DFT results

BaAg2S2 [I4/mmm, tetragonal] / r2SCAN+rVV10 (remark: doubtful: it includes the strain energy of another functional's geometry) / formation energy per atom -1.08 eV atom⁻¹
Ti2CAs [R-3m, rhombohedral] / AM05 / formation energy per atom -0.86 eV atom⁻¹